DFT results

r2SCAN+SOC predicts that C₁₁H₁₁NO₅Zn (No. 4) has a SOC-induced valence-band spin splitting of 0.00 meV and a SOC-induced conduction-band spin splitting of 0.00 meV.